[PET-OMat-S+D3(BJ) (machine-learned potential)] Cs3Ag3AsP [R3m]: bulk modulus B_0 = 20 GPa